Calculated properties

With hybrid DFT (HSE06), we obtain for AuScO₂ (space group R3̄m) a Debye characteristic temperature from elastic data of 337.9 K.
Calculations on CaWSeO₃ (space group P1) with PET-OMAD-S (machine-learned potential) yield a Debye characteristic temperature from elastic data of 255.1 K.
With DFT (r2SCAN), we obtain for Rb4RuO4 (space group C2/m) (remark: doubtful) a hole effective mass (harmonic mean over directions) of 5.826 m₀.
With DFT (r2SCAN), we obtain for Nb2BC (space group Amm2) (on the lattice of V2BC) a lowest Γ-point phonon frequency excluding acoustic modes (imaginary reported as negative) of 283.1 cm-1.